First-principles data

According to SCAN+rVV10, cubic Ti-Pt-Pb compound TiPtPb in F-43m, No. 216 has a calculated bandgap of 1.01 eV.

At the DFT (PBEsol) level, Ni4V2Ge5 in Ibam (+2% uniaxial strain along [100], other dimensions held) shows a calculated bandgap of 0.00 eV.